Task: estimate the TASK result for HRhS<sub>2</sub> in Pmn2<sub>1</sub>, no. 31.
Answer: onset of strong absorption (10 per μm) 1.125 eV, reflectance at 589 nm 30.10 %, refractive index at 589 nm 2.606, extinction coefficient at 589 nm 1.382, refractive index at 193 nm 1.577 and extinction coefficient at 193 nm 1.132

Q: What does r2SCAN give for Y2Sc2InN5 in Immm?
A: The onset of strong absorption (10 per μm) is 2.141 eV, the reflectance at 589 nm is 31.39 %, the refractive index at 589 nm is 3.489, the extinction coefficient at 589 nm is 0.434, the refractive index at 193 nm is 2.280 and the extinction coefficient at 193 nm is 1.900.